Simulation summary

DFT-r2SCAN run on intermetallic Cu3Al5 (space group #10) finished: resistivity ρ at 300 K = 6 μΩ cm
DFT-r2SCAN run on intermetallic Y3CuZn2 (space group #123) finished: resistivity ρ at 300 K = 51 μΩ cm
DFT-PBEsol run on intermetallic RhIr2Al3 (space group #123) finished: resistivity ρ at 300 K = 5 μΩ cm
DFT-PBEsol run on Zr3HfCN3 (space group Amm2), on the lattice of Zr3NbCN3 finished: resistivity ρ at 300 K = 12 μΩ cm